Compound; Case; Functional; Isotropic ¹⁴N hyperfine coupling a [MHz]; Axial ¹⁴N hyperfine coupling b (A∥ = a + 2b) [MHz]; Quadrupole coupling eQVzz/h of ¹⁴N [MHz]; Net spin on the atom (in its Voronoi cell) [electrons]; Net s spin on the atom (in its PAW sphere) [electrons]; Net p spin on the atom (in its PAW sphere) [electrons]
aluminium nitride (AlN); Tc-for-Al substitution (Tc_{Al}), charge -2, spin 2, about Cs symmetry, nucleus: N with 4 Al at 1.87 to 1.91 Å, 3.4 Å from the atom with the most spin, mean of 2 alike; HSE; 2.66; 0.37; -0.06; 0.033; 0.004; 0.014